DFT results

compound & symmetry & case & functional & remark & result \\
\hline
anatase TiO$_2$(001) hydroxylated to 4.7 terminal OH groups/nm² & - & surface Ti atom (bonded to 5 O, and to I of the adsorbate; 1.6 Å below the adsorbate-free surface's top heavy atom; one of 3 alike) beside intact adsorbed HfI4, coverage 0.78 × 10¹⁴ cm⁻² & r²SCAN on r²SCAN+rVV10 geometries & the real surface's full reconstruction is left out & Bader atomic charge q(Ti) in the electronic ground state 2.29 e; difference between the highest and lowest initial-state Ti 2p3/2 shifts of like atoms 0.38 eV \\
HfB$_2$ & P6/mmm & Ti$_{\mathrm{Hf}}$ & DFT-r2SCAN & - & Ti Bader charge 1.51 e; Ti magnetic moment 0 μ_B; relaxation volume ΔV$_{rel}$ -3.5 Å³; shortest Ti-B interatomic distance 2.48 angstrom; shortest Ti-Hf interatomic distance 3.13 angstrom \\
pristine Ti(0001) & - & surface Ti atom (bonded to 10 Ti, and to C, O and Co of the adsorbate; 0.3 Å below the adsorbate-free surface's top heavy atom) beside the adsorbed product of the step CoCp(CO)2 → Co(C5H5)(CO)* + CO*, coverage 0.84 × 10¹⁴ cm⁻² & r²SCAN on r²SCAN+rVV10 geometries & the product may have lower forms & Bader atomic charge q(Ti) in the electronic ground state 0.29 e; QTAIM charge of Ti in the presence of the core hole, including the hole's charge -0.30 e \\
pristine Pt(111) & - & Ti atom (in Cl3Ti; bonded to 3 Cl, and to 3 Pt of the surface) of the adsorbed product of the step TiCl4 → TiCl3* + Cl*, coverage 0.94 × 10¹⁴ cm⁻² & r²SCAN on r²SCAN+rVV10 geometries & the program warned about the relaxation's electronic state; the product may have lower forms & Bader atomic charge q(Ti) in the electronic ground state 1.84 e; QTAIM charge of Ti in the presence of the core hole, including the hole's charge 1.50 e; change in adsorbate Bader electron population from the ground state to the core-hole state (overestimates electron transfer) 1.15 \\